tetragonal WNi<sub>3</sub>Zn<sub>2</sub> (space group P4/mmm) was studied in MACE-MPA-0 (machine-learned potential) (remark: without LO-TO splitting), where its top zone-centre optical mode equals 221 1/cm.